Computed values

Within r2SCAN+rVV10, polar orthorhombic (Pca21) ZrO2 with Ni on 3.12% of the cation sites and compensating vacancies on 1.56% of the O sites (stress-free, one quasi-random Zr31NiO63 cell) is found to have an effective coordination number of Ni of 4.8, a mean bond length of Ni of 2.038 Å, an effective coordination number of Zr of 6.6, a mean bond length of Zr of 2.142 Å, an effective coordination number of O of 3.4 and a mean bond length of O of 2.139 Å.